DFT results

clean (10-10) surface of AlN, Al atom (in C4H10Al; bonded to 2 C, and to 2 N of the surface) of reacted AlEt3 (split into C4H10Al (on Al and N) and C2H5 (on Al)), areal coverage of 1.08 per square nanometer
functional: r2SCAN ΔSCF on r2SCAN+rVV10 geometries
remark: its lab check passed, but had no case like this; other products may be lower
ΔEB(Al 2p3/2) relative to the substrate line: 0.93 eV
Al 2p3/2 XPS shift due to initial-state effects, measured from the substrate's own peak: 0.87 eV
Al 2p3/2 XPS shift due to final-state effects, measured from the substrate's own peak: 0.06 eV

bare a-Al2O3, surface Al atom (bonded to 4 O; 2.4 Å below the adsorbate-free surface's top heavy atom) beside intact adsorbed AlCl3, areal coverage of 0.90 per square nanometer
functional: PBEsol ΔSCF on r2SCAN+rVV10 geometries
remark: its lab check passed, but had no case like this; one small patch, and a learned potential made the glass; partly dissociated, with a bond stretched by over 18%; a bond of the surface opens
ΔEB(Al 2p3/2) relative to the substrate line: 0.56 eV

Ru(0001), with a full layer of H in fcc hollows, Al atom (bonded to 3 N, and to Ru of the surface) of intact adsorbed Al(NMe2)3, coverage 0.99 per nm²
functional: PBEsol ΔSCF on r2SCAN+rVV10 geometries
remark: not checked against measurements; a bond of the surface opens
core-level Al 2p3/2 binding-energy shift (relative to Al bonded to 3 N in gaseous Al(NMe2)3, after adding the adsorbate-free surface's work function): -0.80 eV

bare m-ZrO2(-111) surface, Al atom (bonded to 3 Cl, and to O of the surface) of intact adsorbed AlCl3, areal coverage of 0.75 per square nanometer
functional: HSE06 ΔSCF on r2SCAN+rVV10 geometries
remark: not checked against measurements; at best metastable, as a reacted form is lower
shift in Al 2p3/2 core ionisation energy relative to aluminum attached to 3 Cl in AlCl3 gas: -2.93 eV

bare (110) surface of rutile TiO2, Al atom (in C2H6Al; bonded to 2 C, and to 2 O of the surface) of the adsorbed product of the step AlMe3 → AlMe2* + Me*, areal coverage of 0.87 per square nanometer
functional: r2SCAN ΔSCF on r2SCAN+rVV10 geometries
remark: not checked against measurements; the product may have lower forms
EB(Al 2p3/2) − EB(Al 2p3/2, Al bonded to 3 C in gaseous AlMe3): -0.84 eV
ΔBE_initial(Al 2p3/2) vs. Al bonded to 3 C in gas-phase AlMe3: 0.68 eV
final-state (screening) contribution to the Al 2p3/2 core-level shift relative to Al bonded to 3 C in gaseous AlMe3: -1.52 eV

clean (111) surface of copper, Al atom (bonded to 3 H and N, and to 3 Cu of the surface) of intact adsorbed AlH3(NEtMe2), areal coverage of 1.14 per square nanometer
functional: RPBE ΔSCF on r2SCAN+rVV10 geometries
remark: not checked against measurements; at best metastable, as a reacted form is lower
core-level Al 2p3/2 binding-energy shift (relative to Al bonded to 3 H and N in gaseous AlH3(NEtMe2), after adding the adsorbate-free surface's work function): -0.45 eV

pristine p(2×2)-reconstructed Ge(100) with buckled dimers, Al atom (bonded to 2 C and Cl, and to Ge of the surface) of intact adsorbed AlMe2Cl, areal coverage of 0.78 per square nanometer
functional: HSE06 ΔSCF on r2SCAN+rVV10 geometries
remark: not checked against measurements; at best metastable, as a reacted form is lower
ΔEB(Al 2p3/2) relative to gaseous Me2AlCl (reference Al bound to 2 C and Cl): -2.83 eV

clean (110) surface of RuAl, surface Al atom (bonded to 6 Ru and 4 Al, and to Mg of the adsorbate; 0.1 Å below the adsorbate-free surface's top heavy atom; one of 2 alike) beside intact adsorbed MgCp2, areal coverage of 1.00 per square nanometer
functional: RPBE ΔSCF on r2SCAN+rVV10 geometries
remark: its lab check passed, but had no case like this; partly dissociated, with a bond stretched by over 18%; at best metastable, as a reacted form is lower
ΔEB(Al 2p3/2) relative to the substrate line: 0.24 eV